We ran r2SCAN + spin-orbit coupling on holes in ZnTiF6 [R-3] and found that its Seebeck coefficient at 300 K (doping 1e+18 per cm³) is 783 μV/K, its Seebeck coefficient at 300 K (doping 1e+19 per cm³) is 585 μV/K, its Seebeck coefficient at 300 K (doping 1e+20 per cm³) is 387 μV/K and its Seebeck coefficient at 300 K (doping 1e+21 per cm³) is 198 μV/K.
When electrons in C$_{6}$H$_{3}$KN$_{2}$O$_{4}$ [Cc, No. 9] is calculated with HSE06 + spin-orbit coupling, the Seebeck coefficient at 300 K (doping 1e+18 per cm³) is -621 μV/K, the Seebeck coefficient at 300 K (doping 1e+19 per cm³) is -424 μV/K, the Seebeck coefficient at 300 K (doping 1e+20 per cm³) is -232 μV/K and the Seebeck coefficient at 300 K (doping 1e+21 per cm³) is -77 μV/K.
We ran HSE06 + spin-orbit coupling on holes in K3BP2 [C2/c] and found that its Seebeck coefficient at 300 K (doping 1e+18 per cm³) is 566 μV/K, its Seebeck coefficient at 300 K (doping 1e+19 per cm³) is 370 μV/K, its Seebeck coefficient at 300 K (doping 1e+20 per cm³) is 199 μV/K and its Seebeck coefficient at 300 K (doping 1e+21 per cm³) is 82 μV/K.
When electrons in Sb2Se3 [P21/m] is calculated with r2SCAN + spin-orbit coupling (remark: The undoped crystal's own electrons and holes change the coefficient by 10 μV/K or more up to 10¹⁹ per cm³ at 600 K and up to 10¹⁹ at 900 K, and the second set's often at heavier doping and lower temperature too. Those values, of which some even have their sign reversed, hang on the gap, and on giving electrons and holes the same relaxation time. r2SCAN usually makes a gap too narrow. HSE06 gives these bands a gap of 0.42 eV), the Seebeck coefficient at 300 K (doping 1e+18 per cm³) is -294 μV/K, the Seebeck coefficient at 300 K (doping 1e+19 per cm³) is -127 μV/K, the Seebeck coefficient at 300 K (doping 1e+20 per cm³) is -73 μV/K and the Seebeck coefficient at 300 K (doping 1e+21 per cm³) is -35 μV/K.
When electrons in thulium formate [R3m, No. 160] is calculated with HSE, the Seebeck coefficient at 300 K (doping 1e+18 per cm³) is -579 μV/K, the Seebeck coefficient at 300 K (doping 1e+19 per cm³) is -382 μV/K, the Seebeck coefficient at 300 K (doping 1e+20 per cm³) is -193 μV/K and the Seebeck coefficient at 300 K (doping 1e+21 per cm³) is -59 μV/K.
When holes in BaZn(SeO$_{4}$)$_{2}$ [R-3, No. 148] is calculated with HSE06 + spin-orbit coupling, the Seebeck coefficient at 300 K (doping 1e+18 per cm³) is 756 μV/K, the Seebeck coefficient at 300 K (doping 1e+19 per cm³) is 558 μV/K, the Seebeck coefficient at 300 K (doping 1e+20 per cm³) is 366 μV/K and the Seebeck coefficient at 300 K (doping 1e+21 per cm³) is 194 μV/K.
When electrons in yttrium disilicate [Pnma, No. 62] is calculated with HSE06 + spin-orbit coupling, the Seebeck coefficient at 300 K (doping 1e+18 per cm³) is -396 μV/K, the Seebeck coefficient at 300 K (doping 1e+19 per cm³) is -206 μV/K and the Seebeck coefficient at 300 K (doping 1e+20 per cm³) is -66 μV/K.
We ran HSE06 + spin-orbit coupling on holes in Cu$_{4}$Al [P2$_{1}$3, No. 198] and found that its Seebeck coefficient at 300 K (doping 1e+18 per cm³) is 1 μV/K, its Seebeck coefficient at 300 K (doping 1e+19 per cm³) is 1 μV/K, its Seebeck coefficient at 300 K (doping 1e+20 per cm³) is 1 μV/K and its Seebeck coefficient at 300 K (doping 1e+21 per cm³) is 2 μV/K.